Calculated properties

Crystal  Symmetry  Case  Theory  Remark  Result
baddeleyite (ZrO2)  -  F–Ti defect pair (F_i–Ti_Zr), lowest-energy structure taken separately for each charge  DFT-r2SCAN  the supercell may bias an open shell's anisotropy; not checked against measurements  linear strain dependence of the formation energy under in-plane biaxial tension on (001), defect charge -2, Fermi level pinned at the valence band edge 19 meV/%; ∂E_form/∂ε for [100] uniaxial loading with free lateral relaxation, tensile strain positive, charge -2, Fermi energy at the VBM -29 meV/%
tetragonal rutile SnO2  -  vanadium dopant on a Sn site, lowest-energy structure taken separately for each charge  DFT-r2SCAN  the supercell may bias an open shell's anisotropy; not checked against measurements  slope of the defect formation energy versus biaxial strain in the (001) plane (tensile positive) for charge state 0 102 meV/%; strain derivative of the defect formation energy under uniaxial tension along [100], charge state 0 20 meV/%
ferroelectric orthorhombic HfO2  -  Ti–Al defect pair (Ti_Hf–Al_Hf), lowest-energy structure taken separately for each charge  DD-r2SCAN  the pair may not be bound; the supercell may bias an open shell's anisotropy; not checked against measurements  linear strain dependence of the formation energy under in-plane biaxial tension on (001), defect charge -2, Fermi level pinned at the valence band edge -12 meV/%; ∂E_form/∂ε for [100] uniaxial loading with free lateral relaxation, tensile strain positive, charge -2, Fermi energy at the VBM -16 meV/%
alpha-Al2O3  R-3c  Zn on Al's site next to Zn on Al's site, in its lowest form at each charge  HSEsol  the spin is unsure; the supercell may bias an open shell's anisotropy; not checked against measurements  linear strain dependence of the formation energy under in-plane biaxial tension on (001), defect charge +1, Fermi level pinned at the valence band edge -129 meV/%; minimum ∂E_form/∂ε over orientations, uniaxial tension along [100] with lateral relaxation, charge state +1, Fermi level at Ev -59 meV/%; max ∂E_form/∂ε for [100] uniaxial stress, tension positive, maximum taken over orientations, charge state q = +1, εF = VBM -35 meV/%
ZrHfO4  Pc, no. 7  W–Al defect pair (W_Hf–Al_Hf), chemically ordered alloy, most stable configuration at every charge state  DFT-HSE06  the supercell may bias an open shell's anisotropy; not checked against measurements  linear strain dependence of the formation energy under in-plane biaxial tension on (001), defect charge -1, Fermi level pinned at the valence band edge 89 meV/%; ∂E_form/∂ε for [100] uniaxial loading with free lateral relaxation, tensile strain positive, charge -1, Fermi energy at the VBM 20 meV/%